Bi2Zr6Mg (P-62m, no. 189)
functional: r2SCAN
4d-projected electron count per Zr site in the occupied bands: 3.2
occupied Zr 4d band centre relative to EF: -1.24 eV
6s-projected electron count per Bi site in the occupied bands: 1.6
occupied Bi 6s band centre relative to EF: -11.61 eV
6p-projected electron count per Bi site in the occupied bands: 3.7
occupied Bi 6p band centre relative to EF: -3.35 eV

La8Si3Te4S (R-3m, no. 166)
functional: r²SCAN+rVV10
elastic stiffness C11: 105 GPa
elastic stiffness C12: 31.4 GPa
elastic stiffness C13: 45.9 GPa
elastic stiffness C33: 93.7 GPa
elastic stiffness C44: 50.4 GPa
elastic stiffness C14: -20.2 GPa

umbite-type K2TiSi3O9·H2O
functional: r2SCAN
heat of formation: -2.65 eV/atom

Au4Sr2Ge3Sb (P-4m2, no. 115)
functional: r2SCAN
nearest-neighbour bond length d(Au–Ge): 2.51 Å
nearest-neighbour bond length d(Au–Sb): 2.78 Å
nearest-neighbour bond length d(Sr–Au): 3.45 Å

Ga2CuSrSi (Imm2, no. 44)
functional: r2SCAN
lightness (L*): 77
a*: -4
b* value: -5
metric chroma C*ab: 6

La2RhCuAs2O2 (P-4m2)
functional: r2SCAN
lanthanum 5d density of states at the Fermi energy per eV per lanthanum atom: 0.15
lanthanum 4f density of states at the Fermi energy per eV per lanthanum atom: 0.057
rhodium 4d density of states at the Fermi energy per eV per rhodium atom: 0.92
copper 3d density of states at the Fermi energy per eV per copper atom: 0.27
arsenic 4s density of states at the Fermi energy per eV per arsenic atom: 0.023
arsenic 4p density of states at the Fermi energy per eV per arsenic atom: 0.62

Mg2RuSi2 (C2/m)
functional: r2SCAN
bare intraband plasma frequency ħω_p: 3.65 eV
lowest of the three principal unscreened plasma energies: 3.14 eV
lowest plasmon excitation energy: 17.52 eV
percentage of solar radiation absorbed by an opaque slab: 46 %
VLT (10 nm film): 30 %
width of the hyperbolic region: 0.00 eV

Cs2NaAsCl6 (Fm-3m)
functional: r²SCAN+rVV10
hull distance: 11 meV atom⁻¹
cohesive energy (E_coh): 3.14 eV/atom
mass density: 3.38 g/cc

Zn4Au3MgY2 (P-4m2, no. 115)
functional: r2SCAN
lightness (L*): 81
a*: 5
b* value: 12
metric chroma C*ab: 13

BaGeSb (P-6m2)
functional: r²SCAN+rVV10
real part ε1 of the complex permittivity for 633 nm light: 7.0
imaginary part of the dielectric constant at a wavelength of 633 nm: 12

WTi2 (P2_1/m, no. 11)
functional: r2SCAN
heat of formation: 0.04 eV/atom

Ca2Mg3Cu2Ga (Cm)
functional: r2SCAN
incompressibility: 42 GPa

Al4AuCu3Sr2 (P-4m2, no. 115)
functional: r2SCAN
bare intraband plasma frequency ħω_p: 5.25 eV
lowest of the three principal unscreened plasma energies: 4.04 eV
lowest plasmon excitation energy: 12.52 eV
localised surface plasmon Q factor (−ε1/ε2) for 633 nm light: 1.0
percentage of solar radiation absorbed by an opaque slab: 28 %
VLT (10 nm film): 35 %

Ca2As (Fm-3m, no. 225)
functional: r²SCAN+rVV10
spectral position of the reflectivity minimum: 550 nm
reflectivity at the dip: 18 %

Ni2Hf2P3 (C2/m, no. 12)
functional: r2SCAN
average interband dielectric loss factor ε″ over the 800–2500 nm band: 35

La2GeSi2 (Cmcm, no. 63)
functional: r2SCAN
ρλ product along the least favorable axis: 51.8 ×10⁻¹⁶ Ω m²
current spin polarization: -8 %